With r2SCAN+rVV10, we obtain for the (001) surface of Ta7Mo2Hg in P4/nmm, #129 a work function of 4.5 eV.
Calculations on the (01-11) surface of tungsten triboride (WB3) in P-3m1, #164 with DFT-r2SCAN yield a work function of 5.1 eV.
With DFT-r2SCAN, we obtain for the (001) surface of KIr2Sb2 in I4/mmm a work function of 1.2 eV.
Calculations on the (0001) surface of BaSc2Cu7 in R-3m with DFT-r2SCAN yield a work function of 1.8 eV.
Calculations on the (112) surface of Th2As3Se in P4/nmm with DFT-r2SCAN yield a work function of 3.5 eV.
Calculations on the (111) surface of NaNi2As2 in C2/m (no spin) with DFT-r2SCAN yield a work function of 4.1 eV.
Calculations on the (100) surface of CaNi2Si2 in I4/mmm, #139 (treated as non-magnetic) with DFT-r2SCAN yield a work function of 4.0 eV.
Calculations on the (010) surface of Zr3Al5Sn2 in Cmmm with DFT-r2SCAN yield a work function of 4.2 eV.
With r2SCAN+rVV10, we obtain for the (001) surface of BaRuP in P4/nmm, #129 a work function of 2.9 eV.
With DFT-r2SCAN, we obtain for the (0001) surface of Hf3Si2N6 in P-3m1 a work function of 4.8 eV.
With DFT-r2SCAN, we obtain for the (0001) surface of HfOsPt2 in P-3m1, #164 a work function of 4.8 eV.
Calculations on the (112) surface of LuBe2B2C in I4/mmm, #139 with DFT-r2SCAN yield a work function of 3.8 eV.
Calculations on the (100) surface of YPtSb in F-43m with DFT-r2SCAN yield a work function of 3.7 eV.
Calculations on the (0001) surface of BaTh2Au2Si4 in P-6m2, #187 with DFT-PBE yield a work function of 1.6 eV.
Calculations on the (101) surface of ε-zirconium dihydride with r2SCAN+rVV10 yield a work function of 3.8 eV.
With DFT-r2SCAN, we obtain for the (100) surface of YNi4In in F-43m (no spin) a work function of 3.2 eV.